Simulation summary

Compound	Space group	Case	Method	Result
HfNiSi3	Cmmm	(100) surface, 3.9 Å film	DFT-r2SCAN	mean distance to the nearest neighbour 2.383 Å; distance between the film's outermost nuclei 2.921 Å; shortest distance between two atoms 2.279 Å
D019 Fe3Ge(10-11) surface	-	9.0 Å film	DFT-PBEsol	mean distance to the nearest neighbour 2.418 Å; distance between the film's outermost nuclei 8.107 Å; shortest distance between two atoms 2.357 Å
HfPtSi(010) surface	P21/m, no. 11	3.9 Å film	DFT-r2SCAN	mean distance to the nearest neighbour 2.494 Å; distance between the film's outermost nuclei 3.410 Å; shortest distance between two atoms 2.362 Å
Cu2ZnSiSSe3(010) surface	Cm, no. 8	3.8 Å film	DFT-HSE06	mean distance to the nearest neighbour 2.252 Å; distance between the film's outermost nuclei 3.713 Å; shortest distance between two atoms 2.175 Å
Pd4Cu3In2(010) surface	C2/m, no. 12	6.0 Å film	DFT-r2SCAN	mean distance to the nearest neighbour 2.626 Å; distance between the film's outermost nuclei 4.456 Å; shortest distance between two atoms 2.481 Å
ScGe	Pnma	(001) surface, 10.8 Å film	DFT-r2SCAN	mean distance to the nearest neighbour 2.655 Å; distance between the film's outermost nuclei 9.790 Å; shortest distance between two atoms 2.555 Å
Mg5Pd6Sn(001) surface	P2/m, no. 10	6.6 Å film	DFT-r2SCAN	mean distance to the nearest neighbour 2.686 Å; distance between the film's outermost nuclei 4.701 Å; shortest distance between two atoms 2.607 Å
LiAlP2S6	C2/c, no. 15	2D form, 1 layer	HSE06+D3	mean distance to the nearest neighbour 2.115 Å; height between the outermost atoms 2.963 Å; lattice constant a 6.745 Å; lattice constant b 10.30 Å
TiVC2	-	(11-20)-oriented film, about 7 Å thick (on the ordered crystal's own axes), with Cr for the outermost V	DFT-PBEsol	mean distance to the nearest neighbour 1.918 Å; height between the outermost atoms 6.098 Å; distance from a replaced site to the nearest atom of the rest of the film 1.964 Å
BaZnIn3(100) surface	I4mm, no. 107	4.7 Å film	DFT-r2SCAN	mean distance to the nearest neighbour 2.908 Å; distance between the film's outermost nuclei 2.693 Å; shortest distance between two atoms 2.727 Å
MgPd4Sn2	R-3m	(0001) surface, 7.2 Å film	DFT-r2SCAN	mean distance to the nearest neighbour 2.627 Å; distance between the film's outermost nuclei 5.063 Å; shortest distance between two atoms 2.532 Å
Ag2AsS3(010) surface	Imm2, no. 44	5.7 Å film	DFT-r2SCAN	mean distance to the nearest neighbour 2.336 Å; distance between the film's outermost nuclei 3.711 Å; shortest distance between two atoms 2.205 Å